DFT-LDA gives TiNb2Cu (P4mm) a DOS within ~0.4 eV of EF of 1.040 states/eV per atom.